Computed values

Al8As7Sb in Pm, no. 6, +2% biaxial strain parallel to (001), zero out-of-plane strain | DFT (PBEsol) | lowest optical phonon at the zone centre (negative if imaginary): 56.32 cm⁻¹
CuAu-type InGaP2 | DFT (PBEsol) | lowest optical phonon at the zone centre (negative if imaginary): 78.24 cm⁻¹
Pb2CdFeO4 in Pmmm, no. 47 | MACE-MPA-0 (machine-learned potential) | lowest optical phonon at the zone centre (negative if imaginary): -137.3 cm⁻¹
Na5FBr4 in I4/mmm, no. 139 | SevenNet-0 (machine-learned potential) | lowest optical phonon at the zone centre (negative if imaginary): -99.32 cm⁻¹
InScO3 in P6_3/mmc, no. 194 | DFT (PBE) | lowest optical phonon at the zone centre (negative if imaginary): 68.80 cm⁻¹ | mean electronic relative permittivity: 4.676 | long-wavelength refractive index (mean over directions): 2.162
CaF2 in Fm-3m | DFT (PBE) | lowest optical phonon at the zone centre (negative if imaginary): 233.6 cm⁻¹ | mean electronic relative permittivity: 2.254 | long-wavelength refractive index (mean over directions): 1.501 | birefringence (extraordinary less ordinary index): 0.000; vs measured: electronic permittivity 2.06 (fluorite, at optical frequencies), refractive index 1.42 (approximate, infrared); CaF2 (Fm-3m): size of the birefringence 0.0025 (evaporated film, from columnar microstructure, optic axis normal to film)
TaNbCN in P3m1, no. 156 | DFT (PBEsol) | lowest optical phonon at the zone centre (negative if imaginary): 157.2 cm⁻¹
CuSn3O4 in P4/mmm | MACE-MPA-0 (machine-learned potential) | lowest optical phonon at the zone centre (negative if imaginary): -244.2 cm⁻¹
antifluorite Mg2Sn in Fm-3m, +3% shear strain between [001] and [110] | DFT (PBE) | lowest optical phonon at the zone centre (negative if imaginary): 176.3 cm⁻¹
BN in P6_3/mmc, no. 194 | GFN1-xTB (tight binding) | lowest optical phonon at the zone centre (negative if imaginary): 18.84 cm⁻¹
PtCuAl in Imma, no. 74 | PET-OMat-S (machine-learned potential) | lowest optical phonon at the zone centre (negative if imaginary): -81.51 cm⁻¹
Li3NbS4 in P-43m, no. 215, (001)-plane biaxial strain: +0.75% | DFT (PBEsol) | lowest optical phonon at the zone centre (negative if imaginary): 86.55 cm⁻¹
GeSi6C7 in R3m, no. 160 | PET-OMat-S (machine-learned potential) | lowest optical phonon at the zone centre (negative if imaginary): 104.5 cm⁻¹
Al2NP in R3m, no. 160, (0001)-plane biaxial strain: -1.5% | MACE-MPA-0 (machine-learned potential) | lowest optical phonon at the zone centre (negative if imaginary): 155.6 cm⁻¹
MgAuAl in F-43m, no. 216 | MACE-MPA-0 (machine-learned potential) | lowest optical phonon at the zone centre (negative if imaginary): 175.6 cm⁻¹
B2S2Te in I41md | DFT (PBE) | lowest optical phonon at the zone centre (negative if imaginary): 90.36 cm⁻¹ | mean electronic relative permittivity: 8.278 | long-wavelength refractive index (mean over directions): 2.877
Sr2Zr2P3Cl3 in Amm2, no. 38 | PET-OMAD-S (machine-learned potential) | lowest optical phonon at the zone centre (negative if imaginary): -50.58 cm⁻¹
BaAg2ZrTe4 in Cmm2, no. 35 | SevenNet-l3i5 (machine-learned potential) | lowest optical phonon at the zone centre (negative if imaginary): -38.57 cm⁻¹
ZnSe in P4/nmm, no. 129, (001)-plane biaxial strain: -3% | PET-MAD-S 1.6+D3(BJ) (machine-learned potential) | lowest optical phonon at the zone centre (negative if imaginary): 98.15 cm⁻¹
WC-type VN in P-6m2, no. 187 | SevenNet-l3i5 (machine-learned potential) | lowest optical phonon at the zone centre (negative if imaginary): 457.4 cm⁻¹
InGaN2 in P3m1, no. 156 | DFT (PBE) | lowest optical phonon at the zone centre (negative if imaginary): 105.5 cm⁻¹
MgGeNBi in P3m1, no. 156 | MACE-MPA-0 (machine-learned potential) | lowest optical phonon at the zone centre (negative if imaginary): 99.57 cm⁻¹
In4PAs3 in P3m1, no. 156 | GFN1-xTB (tight binding) | lowest optical phonon at the zone centre (negative if imaginary): 18.03 cm⁻¹
CdZnTe2 in P3m1, no. 156 | bond-order (force field) | lowest optical phonon at the zone centre (negative if imaginary): 62.18 cm⁻¹